antiparallel bilayer of WSi2N4 on MoSi2N4 in AbBcBbA CbBaBbC stacking, sites labeled bottom to top, uppercase for anions and lowercase for cations, strained to the same lattice parameter / rev-vdW-DF2 (remark: not checked against measurements; sensitive to the choice of valence shells) / energy relative to AbBcBbA BaAcAaB stacking 38.57 meV per unit cell / d_int (distance between the layers' facing atomic planes) 3.120 Å